Crystal	Space group	System	Theory	Remark	Result
Pt4Ni4Ga	-	(100) film, about 8 Å thick (on the ordered crystal's own axes), with Au for the outermost Ni	r²SCAN	-	DOS within ~0.2 eV of EF 0.849 states/eV per atom
YPtSn	P-62m	(10-10) face, 6.4 Å thick	r2SCAN+SOC	doubtful	DOS within ~0.2 eV of EF 0.604 states/eV per atom
TiNiGeSi	Pmn21	(100) surface, 5.8 Å film	MS1	-	DOS within ~0.2 eV of EF 0.757 states/eV per atom
Ta4MoCr	P4/mmm	(110) surface, 4.5 Å film	HSE06	doubtful	DOS within ~0.2 eV of EF 0.693 states/eV per atom
Sc3Zn4Si2	P-62m	(10-10) face, 22.2 Å thick	r²SCAN	-	DOS within ~0.2 eV of EF 0.339 states/eV per atom
DySe	-	thin (001)-oriented layer, approximately 12 Å thick	r²SCAN	doubtful: the cells may be in different spin or electronic states, so their differences needn't come from the stated change	DOS within ~0.2 eV of EF 2.328 states/eV per atom; near-EF spin polarization -84.84 %; maximum site-projected spin moment 4.586 Bohr magnetons
WRh3	Pmmn	-	r2SCAN+SOC	-	DOS within ~0.2 eV of EF 0.805 states/eV per atom
LaFeSi2	R-3m	-	AM05	-	DOS within ~0.2 eV of EF 0.780 states/eV per atom; mean Fermi velocity ⟨vF⟩ 3.358 10⁵ m/s
TaNiGe	Pnma	(100) face, 12.4 Å thick	LDA	-	DOS within ~0.2 eV of EF 0.844 states/eV per atom
Ti3Fe2Pd	P4/mmm	(110) face, 8.1 Å thick	PBEsol	-	DOS within ~0.2 eV of EF 0.817 states/eV per atom
HfZrTi2N4	R-3m	(11-20) surface, 4.7 Å film	BLYP	-	DOS within ~0.2 eV of EF 0.622 states/eV per atom
SrAu2AgZn2	P-3m1	(11-20) surface, 6.7 Å film	HSE06	doubtful	DOS within ~0.2 eV of EF 0.232 states/eV per atom